Computed values

Q: What does r²SCAN on HSE06 geometries give for Ca on Al's site next to Ca on Al's site in wurtzite AlN (space group P63mc) (charge +1, spin 3/2, about C1 symmetry, nucleus: N with 2 Al at 1.85 to 1.86 Å and 2 Ca at 2.22 to 2.28 Å, with the most spin) (remark: the ground state is unsure; in a test radical the isotropic part was over 25% off the all-electron value)?
A: The ¹⁴N isotropic hyperfine coupling constant is 12.5 MHz and the dipolar hyperfine coupling T of ¹⁴N (A∥ = A_iso + 2T) is 11.5 MHz.